* orthorhombic ZnSO4·7H2O [P2_12_12_1]: HSEsol theoretical direct gap Eg^dir 6.95 eV